Calculated properties

At the r2SCAN level, Cu<sub>12</sub>Si<sub>5</sub> [R32] shows a computed band gap of 0.00 eV.
At the PBEsol+DMFT level, PdZrF6 [R-3] (at 6 GPa) shows a largest lasting moment of a d shell in the paramagnet of 1.836 μB and a largest instantaneous moment of a d shell of 1.878 μB.
According to HSE06, MnCo<sub>3</sub>Pt<sub>2</sub>Ni<sub>2</sub> [P-4m2] (external pressure of 8 GPa) has a magnetic moment of 1.52 μB/atom.
At the EV93 level, C<sub>2</sub>H<sub>2</sub>N<sub>6</sub>O<sub>4</sub> [P2<sub>1</sub>/c] shows a computed smallest direct gap of 3.212 eV.
According to SevenNet-0 (machine-learned potential), VCu<sub>2</sub>Ge [I4/mmm] has a volume of 13.2 Å³/atom.
At the HSEsol level, InGa<sub>2</sub>AlSb<sub>4</sub> [P-42m] shows a computed band gap of 0.84 eV.
At the r2SCAN level, Sc<sub>8</sub>BiSbTe<sub>6</sub> [Fmm2] shows a volume of 26.1 Å³/atom.
According to optB88-vdW, Mg2GeSe4 [Fd-3m] (-0.75% biaxial strain in the (001) plane) has a computed band gap of 0.00 eV. In experiments on unstrained Mg2GeSe4 (orthorhombic, Pnma), the band gap is 2.02 eV (single crystal).